Computed values

Task: estimate the DFT-r2SCAN result for La3O2Pb in I4/mmm.
Answer: net magnetization 0.00 μB per atom

Q: What does r²SCAN+rVV10 give for Ag4SnSe4 in Cmcm?
A: The mean atomic volume is 25.1 Å3/atom.